Computed values

crystal  case  functional  remark  result
monoclinic (P21/c) ZrO2 with Ba on 6.25% of the cation sites and compensating vacancies on 3.12% of the O sites  clamped to the polar phase's (001) plane at +2% biaxial strain, in its own lowest orientation, one quasi-random Zr30Ba2O62 cell  r²SCAN+rVV10  -  mean bond length of Ba 2.550 Å
BaTiO₃ perovskite with 1 Mg on Ti sites and 1 oxygen vacancy per 8 f.u.  energetically most favorable arrangement found, stress-free monoclinic cell (Cm)  r²SCAN+rVV10  not checked against measurements  mean bond length of Ba 2.829 Å; shortest bond of Ba 2.736 Å; effective coordination number of Ba 11.4; largest displacement of Ba from its ideal site 0.11 Å; mean bond length of Ti 1.950 Å; shortest bond of Ti 1.754 Å
Hf₀.₅Zr₀.₅O₂ (polar orthorhombic Pca2₁) doped with Ba on 3.12% of the cation sublattice and charge-balanced by vacancies on 1.56% of O sites  (001) thin film under +1% biaxial strain, one quasirandom Zr₁₆Hf₁₅BaO₆₃ supercell  r²SCAN+rVV10  -  mean bond length of Ba 2.605 Å